Simulation summary

Pd6Ge2S (space group #157), neutral Vac_Pd defect (4-fold site), 27-atom cell by GGA-PBEsol -> near-Fermi-level density of states (DOS, window half-width ≈ 0.4 eV) 0.386 states/eV per atom
CoC6N6H8O2 (space group #12), neutral Vac_N defect (next to 1 C), 46-atom cell by rVV10 -> calculated HOMO-LUMO gap 0.426 eV
Pd2Au8Ag (space group #12), (110) surface plane, 7.8 Å film by PET-MAD-S 1.6 (machine-learned potential) -> surface energy 1.2 J m-2
ordered InP0.75As0.25 (space group #156) by r2SCAN+D3(BJ)-ATM -> electron effective mass 0.07 m₀
Nb3MoN4 (space group #187), C_N defect (next to 6 Nb), 25% C by LDA -> near-Fermi-level density of states (DOS, window half-width ≈ 0.4 eV) 0.322 states/eV per atom
SrScCuTe3 (space group #11), (010) surface plane, 6.3 Å film by HSEsol -> electron affinity 3.6 eV
IrCuIn4 (space group #69), neutral Vac_Ir defect, 24-atom cell, from the pure elements by r²SCAN -> formation energy 1.1 eV
niobium disulfide (NbS2), Se_S defect in a sheet, 1 in 24 by r²SCAN (remark: doubtful: the cells may differ in a second way, such as a distortion that only some of them made, so their differences needn't come from the stated change) -> substitutional energy -0.1 eV
Cd2SnBr6 (space group #12), sheet, 2 layers by HISS+SOC -> electron affinity 3.4 eV
Mg2Zn4S5Te (space group #143), neutral Vac_Zn defect (next to 3 S and 1 Te), 36-atom cell by HSE -> calculated largest Eg near the Fermi energy 2.345 eV, calculated HOMO-LUMO gap 0.558 eV, total spin moment per cell 2 Bohr magnetons, largest local magnetic moment (spin contribution) 0.441 Bohr magnetons
MnCu3Al4 (space group #123) by GGA-PBEsol -> ΔHf -0.2 eV per atom
Cr2Ti3NbN6 (space group #156), Mo_Nb defect, 1 in 4 by HISS -> total spin moment per cell 20 Bohr magnetons, largest local magnetic moment (spin contribution) 2.605 Bohr magnetons
Cs3K2RbS6 (space group #44) by PBEsol+D3(BJ) -> ΔHf -1.2 eV per atom
MgYPd4Sn2 (space group #166) by MACE-MPA-0 (machine-learned potential) -> lowest zone-center optical phonon frequency (negative if imaginary) 57.43 1/cm
ordered In0.5Ga0.5Cl3, sheet by GGA-PBEsol -> E_vac − E_VBM 8.0 eV
ordered Mg0.75Hg0.25Se (space group #215) by HSE -> average volume per atom 27 Å3/atom
SrCaMgP2, (110) film, about 8 Å thick (on the ordered crystal's own axes), with Hg for the outermost Ca by MGGAC -> electron affinity 2.6 eV
scheelite-type barium tungstate (space group #88), Hf_W defect, 1 in 8 by r²SCAN (remark: doubtful) -> substitutional energy 3.1 eV
Ti2Ga3 (space group P4/m), (100) surface, 9.3 Å film by r2SCAN+SOC (remark: doubtful: it includes the strain energy of another functional's geometry) -> surface energy 1.7 J m-2
FeCoSi (space group P-62m), (10-10) surface, 10.1 Å film by PET-OMat-S (machine-learned potential) -> surface energy 2.4 J m-2
Fr3FeF6 (space group #225), (110) surface plane, 13.5 Å film by r²SCAN -> electron affinity 2.9 eV
B20 ruthenium monosilicide, Mn_Si defect, 1 in 16 by SevenNet-l3i5 (machine-learned potential) -> substitutional energy 0.9 eV
ordered GaSe0.75S0.25 (space group #26), sheet, 1 layer by HSE06+D3 -> calculated VBM–CBM gap 3.0 eV
YCd2BiO6 (space group #146), neutral Vac_Cd defect (site 1 of 2), 40-atom cell, from the pure elements by GGA-PBEsol -> formation energy 5.1 eV